Formula & Space group & Method & Shift in formation energy E_f due to the RPA correction [eV atom⁻¹] \\
\hline
ScPd2Pb & Fm-3m & derived from r²SCAN and from the RPA on formation and cohesion (on PBE's orbitals) & -0.05 \\
ordered Zr0.5Ti0.5N & R-3m & derived from r²SCAN and from the RPA on formation and cohesion (on PBE's orbitals) & 0.14 \\
MgTiN2 & R-3m & derived from r²SCAN and from the RPA on formation and cohesion (on PBE's orbitals) & 0.15 \\